First-principles data

We ran r2SCAN and r2SCAN+rVV10 on orthorhombic Al1 Bi1 Se3 (#40) and found that its optical dielectric constant is 7.56, its ionic dielectric constant ε_ion is 7.72, its RI is 2.75, its optical anisotropy Δn is 0.497, its optical reflectivity at photon energies below E_g is 0.218 and its electronic contribution to the polarizability is 23.9 Å³ per formula unit.